DFT results

Crystal & Space group & System & Method & Mean electron mass [electron masses] \\
\hline
tetragonal HgCdI4 & P-4m2 & - & PBE+D3(BJ) & 0.23 \\
ScCu3In2O6 & C2/m & +0.5% uniaxial strain along [010] & PBEsol+U & 0.48 \\